## rhombohedral IrRhRuNi [#160]
DFT-r2SCAN results
average Bader volume per Ni atom: 10.8 Å^3
average Bader volume per Ru atom: 13.0 Å^3
average Bader volume per Rh atom: 14.2 Å^3
average Bader volume per Ir atom: 14.8 Å^3

## rhombohedral Co3Se8 [#148]
DFT-r2SCAN results
resistivity–mean free path product along the worst axis: 131 ×10⁻¹⁶ Ω m²
charge-current spin polarization P_j: 100 %